BeCu2SnS4 (space group C2, monoclinic) by r2SCAN -> hole mass (harmonic mean over directions) 0.603 m_e, median energy of the optical transitions 5.005 eV
Cs2NaFeCl6 (space group I4/mmm, tetragonal), Se atom occupying a Cl lattice site (Se_Cl), 1 out of 18 by AM05 -> net spin moment of the cell 14 μB, largest spin moment on one atom 3.913 μB
Ca3PdGa3Ge2 (10-10) surface (space group P-62m, hexagonal), slab thickness = 6.0 Å by WC -> density of states within about 0.2 eV of the Fermi level 0.905 states/eV per atom
Mg15Y (space group P-6m2, hexagonal), Pb atom occupying a Mg lattice site (Pb_Mg) (site 1 of 5), 1 out of 45 by r2SCAN -> density of states within about 0.4 eV of the Fermi level 0.461 states/eV per atom
Ta3WRu2, (101) film, about 9 Å thick ({310} on the underlying cubic axes), with Cu for the outermost Ru by HSE03 -> density of states within about 0.2 eV of the Fermi level 0.607 states/eV per atom
La2Ta2O5Se2 (space group I4/mmm), (101) surface, 8.0 Å film by HSE06 (remark: doubtful: it includes the strain energy of another functional's geometry) -> surface energy 0.39 J/m²
ordered Mg0.4Zn0.6S0.2Se0.8 (space group R3m, rhombohedral), neutral vacant S site (Va_S), 40-atom host supercell, chemical potentials taken from the elemental phases by PBEsol -> formation energy 3.57 eV
Au5CuBi4 (space group I4, tetragonal) by PBEsol -> density of states within about 0.2 eV of the Fermi level 0.438 states/eV per atom, shear modulus (Hill average) 22.33 GPa, Young's modulus (Hill average) 62.09 GPa, elastic constant C11 134.3 GPa, elastic constant C12 81.60 GPa, elastic constant C13 71.17 GPa